Calculated properties

ScNi2Ge (Cmcm) | r²SCAN | occupation n_3d per Sc atom 1.9 | occupied Sc 3d band centre relative to EF -2.16 eV | occupation n_3d per Ni atom 8.9 | occupied Ni 3d band centre relative to EF -2.02 eV | occupation n_4s per Ge atom 1.5 | occupied Ge 4s band centre relative to EF -9.53 eV